DFT results

LaSm3N4 [Pm-3m] (-1.2% uniaxial strain along [110]) was studied in r2SCAN, where its mean atomic volume equals 16.6 Å³ per atom.